Computed values

Compound & Space group & System & Theory & Remark & Surface formation energy [J/m²] & measured \\
\hline
Ti2VCN2 & Immm & (010) surface, 8.3 Å film & PET-OMat-S (machine-learned potential) & - & 1.09 & - \\
cubic BN(110) surface & F$\bar{4}$3m & 12.8 Å film & PBE & - & 2.77 & - \\
Ni & Fm-3m & (111) surface, 8.0 Å film & PBEsol & - & 2.31 & Ni (Fm-3m): mean surface energy = 1.86 J/m² (in ultra high vacuum or helium) \\
tetragonal Ag$_4$TiS$_4$(100) surface & I$\bar{4}$2m & 5.9 Å film & PET-MAD-S 1.6 (machine-learned potential) & - & 0.42 & - \\
wurtzite ZnS(11$\bar{2}$0) surface & P6$_3$mc & 7.6 Å film & PBEsol & - & 0.48 & - \\
CuPt-ordered InP$_{0.5}$As$_{0.5}$(11$\bar{2}$0) surface & - & 4.2 Å film & PBE & doubtful: it includes the strain energy of another functional's geometry & 0.41 & - \\
orthorhombic ordered Ta$_{0.5}$Nb$_{0.5}$As$_{0.5}$P$_{0.5}$(010) surface & Imm2 & 6.9 Å film & PBE & - & 2.41 & - \\
TiO$_2$-II(100) surface & - & 6.9 Å film & PBE & - & 1.06 & TiO2 (rutile, P42/mnm): mean surface energy = 2.2 J/m² (anhydrous surface) \\
Ga2NAs & Pmn21 & (100) surface, 5.4 Å film & PBEsol+D3(BJ) & doubtful: it includes the strain energy of another functional's geometry & 1.19 & - \\
trigonal YScAlN$_3$(11$\bar{2}$0) surface & P3m1 & 9.5 Å film & MACE-MPA-0+D3(BJ) (machine-learned potential) & - & 2.30 & - \\
rhombohedral AlIr(11$\bar{2}$0) surface & R$\bar{3}$m & 5.6 Å film & r²SCAN & doubtful: it includes the strain energy of another functional's geometry & 2.27 & - \\
monoclinic Ta$_2$NbGe$_3$Si$_3$(001) surface & C2 & 6.7 Å film & PBE & - & 2.05 & - \\
monoclinic YScN$_2$(010) surface & C2/m & 6.7 Å film & PBE & - & 2.04 & - \\
KYAl8 & C2/m & (010) surface, 4.3 Å film & LDA & - & 0.98 & - \\
monoclinic TiGeSi(010) surface & P2$_1$/c & 7.3 Å film & PBE & doubtful: it includes the strain energy of another functional's geometry & 1.77 & - \\
trigonal SrBiSbO$_6$(11$\bar{2}$0) surface & P312 & 5.4 Å film & PET-OMat-S (machine-learned potential) & - & 0.89 & - \\
monoclinic Fe$_2$Ni$_3$(100) surface & C2/m & 10.7 Å film & LDA & doubtful: it includes the strain energy of another functional's geometry & 3.35 & - \\
2H-LiNbS$_2$(11$\bar{2}$0) surface & P6$_3$/mmc & 6.7 Å film & PBE & - & 1.44 & - \\
trigonal ordered Ga$_{0.75}$Al$_{0.25}$N(11$\bar{2}$0) surface & P3m1 & 7.9 Å film & LDA & doubtful: it includes the strain energy of another functional's geometry & 2.15 & - \\
hexagonal AgRu(11$\bar{2}$0) surface & P$\bar{6}$m2 & 5.4 Å film & PET-OMat-S (machine-learned potential) & doubtful & 1.20 & - \\
cubic LiBeIrCu(110) surface & F$\bar{4}$3m & 7.8 Å film & r²SCAN & doubtful: it includes the strain energy of another functional's geometry & 1.45 & - \\
L10 FePd(110) surface & P4/mmm & 15.3 Å film & PBE & - & 1.78 & - \\
tetragonal YInN$_2$(100) surface & P4/nmm & 8.6 Å film & PBEsol & doubtful: it includes the strain energy of another functional's geometry & 2.04 & - \\
trigonal AuCuSnBi(11$\bar{2}$0) surface & P3m1 & 6.7 Å film & PBE & - & 0.56 & - \\